Simulation summary

r²SCAN predicts that the (001) face of tetragonal LaFe₂Si₂ (No. 139) (terminated by a half-occupied layer of La over Si) has an isotropic surface stress f (tensile positive) of 1.0 N/m. r²SCAN predicts that the (101̄0) face of C14 NdRe₂ (terminated by Nd₂Re over 2 Re) has an isotropic surface stress f (tensile positive) of 2.6 N/m. r²SCAN predicts that the (101̄1) face of rhombohedral Co₂AuGe₄ (No. 166) (terminated by Ge over Ge and Co) has an isotropic surface stress f (tensile positive) of -0.5 N/m. r²SCAN gives the (001) face of tetragonal CaCoNiSi₂ (No. 119) (terminated by a half-occupied layer of Ca over Si) an isotropic surface stress f (tensile positive) of 0.4 N/m. r²SCAN predicts that the (111) face of spinel Ni₃O₄ (terminated by a half-occupied layer of Ni over Ni and 4 O) has an isotropic surface stress f (tensile positive) of 0.3 N/m. r2SCAN+rVV10 gives the (100) face of orthorhombic Cd₂ZnSe₃ (No. 44) (terminated by Cd₂ZnSe₃ over Cd₂ZnSe₃) an isotropic surface stress f (tensile positive) of 0.3 N/m. r²SCAN gives the (101) face of tetragonal CaNiSiN (No. 129) (terminated by Ca over Ni) an isotropic surface stress f (tensile positive) of -0.1 N/m. r²SCAN predicts that the (111) surface of SrPt2 (Fd-3m) (ending in half a plane of Pt over Sr) has an isotropic surface stress f (tensile positive) of 2.6 N/m. r²SCAN gives the (100) face of tetragonal MgRu₂O₆ (No. 136) (terminated by 2 O over O) an isotropic surface stress f (tensile positive) of 0.1 N/m. r2SCAN+rVV10 gives the (001) face of monoclinic AgCuSnTe₃ (No. 11) (terminated by AgTe₂ over Sn) an isotropic surface stress f (tensile positive) of 0.4 N/m. r²SCAN predicts that the (14-50) surface of Sc6VO12 (R-3) (ending in 2 O over Sc6VO8) has an isotropic surface stress f (tensile positive) of 1.8 N/m. r²SCAN gives the (130) face of orthorhombic Y₃Si₅ (No. 43) (terminated by Si over Y₆Si₈) an isotropic surface stress f (tensile positive) of 0.4 N/m. r2SCAN+U gives the (100) face of monoclinic Sr₃Fe₂WO₉ (No. 12) (terminated by O over O) an isotropic surface stress f (tensile positive) of 1.0 N/m. r2SCAN+U+rVV10 gives the (100) face of monoclinic CrBr₂ (No. 12) (terminated by Br over Cr) an isotropic surface stress f (tensile positive) of 0.2 N/m. r²SCAN predicts that the (100) face of monoclinic Co₃In₂O₈ (No. 12) (terminated by In over 4 O) has an isotropic surface stress f (tensile positive) of -4.3 N/m. r²SCAN gives the (112̄0) face of trigonal ordered Mg₀.₂Zn₀.₈Se (No. 156) (terminated by MgZn₄Se₅ over MgZn₄Se₅) an isotropic surface stress f (tensile positive) of 0.3 N/m. r²SCAN predicts that the (112̄0) face of hexagonal Sc₂Al (No. 194) (terminated by Sc₂Al over Sc₂Al) has an isotropic surface stress f (tensile positive) of 1.3 N/m. r²SCAN predicts that the (001) face of tetragonal SrPtAuSn₂ (No. 129) (terminated by a half-occupied layer of Au over Sn) has an isotropic surface stress f (tensile positive) of 0.1 N/m. r²SCAN gives the (112̄0) face of rhombohedral Bi₆NbO₁₂ (No. 148) (terminated by Bi over O and O) an isotropic surface stress f (tensile positive) of 0.5 N/m. r²SCAN gives the (001) face of orthorhombic CrCoSi (No. 62) (terminated by Cr over Si) an isotropic surface stress f (tensile positive) of -0.3 N/m. r²SCAN gives the (0001) face of rhombohedral In₆SbO₁₂ (No. 148) (terminated by 3 O over 3 O and 3 In) an isotropic surface stress f (tensile positive) of 3.0 N/m. r²SCAN predicts that the (101) surface of V5As3 (I4/mcm) (ending in V over As) has an isotropic surface stress f (tensile positive) of 0.9 N/m. r²SCAN gives the (010) face of β-BiNbO₄ (terminated by 2 O over Bi) an isotropic surface stress f (tensile positive) of 1.7 N/m. r²SCAN gives the (010) face of monoclinic CaAg₂IrF₈ (No. 10) (terminated by a half-occupied layer of CaF₂ over Ag) an isotropic surface stress f (tensile positive) of 0.8 N/m. r2SCAN+rVV10 gives the (103) face of tetragonal Ba₇SnBi₂O₂ (No. 139) (terminated by a half-occupied layer of Sn over Ba) an isotropic surface stress f (tensile positive) of 0.2 N/m. r²SCAN gives the (010) surface of VWO4 (Cmmm) (ending in O over VWO2) an isotropic surface stress f (tensile positive) of -0.4 N/m. r²SCAN gives the (100) face of orthorhombic YScS₃ (No. 62) (terminated by 2 S over Y) an isotropic surface stress f (tensile positive) of 0.7 N/m. r²SCAN predicts that the (101) face of tetragonal Ba₂IrO₄ (No. 139) (terminated by a half-occupied layer of O over Ba) has an isotropic surface stress f (tensile positive) of 2.0 N/m. r²SCAN predicts that the (101̄0) face of hexagonal BiInO₂ (No. 194) (terminated by BiO₂ over 2 In) has an isotropic surface stress f (tensile positive) of 0.8 N/m. r²SCAN gives the (001) face of orthorhombic Ca₃Zn (No. 63) (terminated by Ca over CaZn) an isotropic surface stress f (tensile positive) of 0.5 N/m. r2SCAN+rVV10 predicts that the (101̄1) face of trigonal BaMg₂Bi₂ (No. 164) (terminated by Mg over Bi) has an isotropic surface stress f (tensile positive) of 0.2 N/m. r²SCAN gives the (111) face of cubic Ni₃Si (No. 221) (terminated by Ni₃Si over Ni₃Si) an isotropic surface stress f (tensile positive) of 3.3 N/m.